MoAsF (space group #160), +2.25% uniaxial deformation along [1-100] by DFT (r2SCAN) (remark: doubtful) → harmonic mean of the directional hole effective masses 1.517 m₀
Pb2CuTeO6 (space group #87), ε_biax = +1% in the (001) plane by r2SCAN+rVV10 → magnetic moment per atom 0.1 μB per atom
Cs3V3C2O12 (space group #189) by PBE+U → maximum site-projected spin moment 0.940 Bohr magnetons
ZrGe2N4 (space group R3m) by hybrid DFT (HSE06) → computed band gap Eg 2.1 eV